Computed values

1. tetragonal O₃RuSr (#140), at 5 GPa: GGA-PBE (remark: doubtful: it includes the strain energy of another functional's geometry) enthalpy relative to the Cmcm phase -19.19 meV per atom